Calculated properties

| Compound | System | Functional | Remark | Result |
|---|---|---|---|---|
| amorphous MoO3 with 4.1 × 10¹⁴ OH/cm² (model of Mo native oxide) | bis(acetylacetonato)dicarbonylruthenium adsorbed, 1.46 nm² cell | optB88-vdW//r2SCAN+rVV10 | not checked against measurements; one patch of a glass that a learned potential made | adsorption energy for molecular (undissociated) adsorption, negative if favorable -1.36 eV |
| gas-phase ion-pair formation e⁻ + IrCp(CO)2 → Ir(CO)2⁻ + Cp⁺ + e⁻ | - | B2GP-PLYP-D3(BJ)//ωB97X-D3(BJ) | not checked against measurements | thermochemical threshold Eth(0 K) 10.20 eV |
| phenol adsorbed on amorphous SiO2 with 4.1 OH per nm² | coverage 0.69 per nm², intact | r2SCAN+rVV10 | one small patch, and a learned potential made the glass; the surface is metastable, as it has a lower form | deformation energy of the surface 0.09 eV; energy cost of distorting the adsorbate from its free geometry to its adsorbed geometry 0.02 eV; interaction energy (E_int) of the distorted fragments, adsorbate and surface -1.23 eV; adsorption energy contribution from nonlocal vdW correlation -0.46 eV |
| amorphous mixed oxide of indium, gallium and zinc in the atomic proportions 5:1:6 | O atom (bonded to 2 In and 1 Zn; 2.61 Å from the defect) at an O vacancy holding two H (charge 0; as two H on metals; the missing O was bonded to 3 In; nearest metals In at 2.0 Å, In at 2.4 Å, In at 2.5 Å, In at 2.6 Å and In at 3.1 Å) | HSE06 on r2SCAN geometries | such values missed their lab check; a learned potential made the glass; includes a lasting rearrangement of the glass | NQCC C_Q for ¹⁷O 5.30 MHz |
| theta-Al2O3 (100) slab model (space group C2/m, 6 cation layers, no substrate) | indexed on a 11.8 × 2.9 × 5.6 Å cell, 2×1 cell, with 3 H2O taken up on each face per 33 Å² cell | r2SCAN+rVV10 | this method missed its lab check | specific surface energy (mean of both faces, relative to the crystal and free H2O at 0 K) -0.3 J/m²; adsorption energy per H2O relative to the bare film (negative if favorable) -0.882 eV |
| amorphous mixed oxide of indium, gallium and zinc in the atomic proportions 3:2:1 | Ga atom (bonded to 4 O; 2.83 Å from the defect) at an O vacancy (charge 0; the missing O was bonded to 2 In and 1 Zn; nearest metals In at 1.6 Å, In at 2.3 Å, Ga at 2.8 Å, Zn at 2.9 Å and Ga at 3.4 Å) | HSE06 on r2SCAN geometries | such values missed their lab check; a learned potential made the glass | ⁷¹Ga quadrupole coupling C_Q (eQV_zz/h) -18.1 MHz |
| the reaction NiI* → Ni* + I* on Al/Ni-terminated NiAl(110) | - | rev-vdW-DF2 | this method missed its lab check | barrier height from the adsorbed reactant to the transition state 0.41 eV |
| vacancy-compensated Y-doped Pca2₁ ZrO2, Y on 6.25% of cation sites and vacancies on 1.56% of O sites | (111) film at -1% biaxial strain, one quasi-random Zr30Y2O63 cell, uniform polarization reversal with the polar and spacer layers swapping roles | r²SCAN | not checked against measurements | barrier height for polarization switching 33.4 meV per formula unit; ΔE between final and initial polarization states, E_final − E_initial, with dopants kept on their original sites 17.7 meV per formula unit; spontaneous polarization Ps (half the switched charge along c) 47.8 μC/cm2 |